DFT results

Task: estimate the rev-vdW-DF2 result for acac adsorbed on Co/Si-terminated CoSi(100) (acac: acetylacetonate) (remark: this method missed its lab check).
Answer: E_f [CH₄(g)/H₂O(g)/H₂(g) reference] 3.60 eV

Q: What does DFT (r2SCAN) give for Ti₅CuSb₃ in #193 (at the r2SCAN equilibrium geometry)?
A: The ρλ along the a axis at constant λ is 33.4 ×10⁻¹⁶ Ω m², the c-axis ρ₀λ figure of merit in the constant-mean-free-path approximation is 13.8 ×10⁻¹⁶ Ω m² and the product of bulk resistivity and electron mean free path ρ_0λ (constant λ, conductivity averaged over directions) is 22.7 ×10⁻¹⁶ Ω m².

Task: estimate the r2SCAN molecular dynamics result for one impact of a neutral 25 eV F atom on clean (110) surface of molybdenum (perpendicular impact on a slab at 0 K, lateral offsets of 0.87 Å from an uppermost Mo and 0.84 Å from Mo lying 2.1 Å below the top, depth positive below the highest host atom) (remark: one trajectory, not a mean).
Answer: net potential-energy increase ΔE_p after 21.7 fs 2.30 eV, net potential-energy increase ΔE_p after 27.5 fs 5.14 eV, net potential-energy increase ΔE_p after 33.2 fs -1.35 eV, net potential-energy increase ΔE_p after 38.4 fs 0.13 eV, net potential-energy increase ΔE_p after 48.9 fs 4.32 eV and net potential-energy increase ΔE_p after 54.3 fs 5.56 eV

Task: estimate the r2SCAN+rVV10 result for a slab model of the orthorhombic Pca21 Hf₀.₅Zr₀.₅O₂ (010) surface (free-standing, 6 cation layers) (polar axis: c, ordering: alternate Hf/Zr planes, surface substitution: O → NH, count on each face: 2 per 27 Å² cell) (remark: not checked against measurements).
Answer: average M–NH₂ bond length for surface NH₂ coordinated to 2 cations 2.28 Å, mean Bader charge q_B of surface NH₂ species shared by 2 metal centres -0.61 e, average surface M–O_2c bond length 2.00 Å, average Bader charge on surface O atoms bonded to 2 cations -1.28 e, average surface M–O_4c bond length 2.21 Å and average Bader charge on surface O atoms bonded to 4 cations -1.38 e

Q: What does ωB97M-V/SMD//B3LYP-D4 give for the third transition state in the aqueous cleavage of the Si-N bond of Si(NHSiH3)2(NH2)-NHSiH3 (a cluster model of silicon nitride) by acid hydrolysis with H3O⁺ (3 further explicit waters, etchant at 1 mol/L, associative path; at this point: H transfer)?
A: The Si-N WBO (bond to leaving group) is 0.63, the IAO partial charge of the central Si is 1.71 e and the IAO charge on the leaving N is -1.07 e.

Task: estimate the hybrid DFT (HSE06) result for interstitial Ta diffusion in o-HfO₂ in #29 (path: the lowest for long-range travel along one line, charge +2) (remark: depends on the cell's size; a rival form or path lies close; the supercell may bias an open shell's anisotropy; not checked against measurements).
Answer: lowest eigenvalue of the saddle-point elastic dipole tensor relative to the orientation-averaged ground state (positive for lattice expansion) -4.1 eV, middle eigenvalue of ΔP = P_saddle − ⟨P_ground state⟩, with ⟨ ⟩ the average over orientations (positive for lattice expansion) 10.1 eV and largest principal value of the saddle-point elastic dipole tensor relative to the orientationally averaged ground-state dipole tensor (positive for lattice expansion) 14.6 eV

Task: estimate the scalar-relativistic MP2 result for a neutral Cl atom interacting with a neutral W atom in vacuum (lowest electronic state found, unrestricted calculation) (remark: unlike r2SCAN's).
Answer: difference between the numbers of majority- and minority-spin electrons at 0.8 Å 1

Task: estimate the LDA on r2SCAN+rVV10 geometries result for Al in place of Hf paired with a vacancy of O at the 180° domain wall on (110) in polar orthorhombic (Pca21) Hf0.5Zr0.5O2 (with the tetragonal pattern reversed and the polar layers in register, cations ordered in planes that alternate along c, charge +1, defect at (0, 0, 0) and (0.25, -0.25, -0.25) of the non-polar parent's cell, 3-fold O site, one defect per 74 Å² of wall, wall moving with oxygen crossing the cation plane) (remark: not checked against measurements; depends on the cell's width).
Answer: E_b of the pristine domain wall (same wall area) 0.257 eV

Task: estimate the scalar-relativistic PBE0 result for an isolated pair of neutral Kr and W atoms (lowest electronic state found, relative to the separate atoms) (remark: not checked against measurements; lacks spin-orbit coupling, which matters here).
Answer: interaction energy at a separation of 3 Å 0.141 eV and interaction energy at a separation of 3.25 Å 0.059 eV

Task: estimate the B2GP-PLYP-D3(BJ)//ωB97X-D3(BJ) result for the reaction V(OH)₄(g) → V(OH)₃(g) + OH(g) (remark: not checked against measurements).
Answer: energy required to break the bond at T = 0 K 4.00 eV

Q: What does harmonic transition-state theory on optB88-vdW//rev-vdW-DF2 give for the reaction Rh(Cp)* + H* → Rh* + CpH* on Rh(211) (remark: the same calculation in rev-vdW-DF2 missed its lab check on barriers; only an estimate, as no saddle converged)?
A: The log10 of the forward reaction rate per site in s⁻¹ at unit coverages and 200 °C is 3.4, the log10 of the forward reaction rate per site in s⁻¹ at unit coverages and 300 °C is 5.0, the log10 of the forward reaction rate per site in s⁻¹ at unit coverages and 400 °C is 6.2 and the log10 of the reverse reaction rate per site in s⁻¹ at unit coverages and 300 °C is 9.2.

Q: What does r2SCAN+rVV10 give for Ta(NMe2)5 adsorbed on dried amorphous SiO2, with strained, exposed Si and 1.4 free OH per nm² (molecular adsorption, coverage 0.69 nm⁻²) (remark: one small patch, and a learned potential made the glass; the surface is metastable, as it has a lower form; at best metastable, as a reacted form is lower in r2SCAN+rVV10)?
A: The deformation energy of the surface is 3.14 eV, the adsorbate contribution to the deformation energy is 2.91 eV, the adsorbate-surface interaction energy E_int at the adsorbed geometry is -7.75 eV and the E_c^nl contribution to E_ads is -0.92 eV.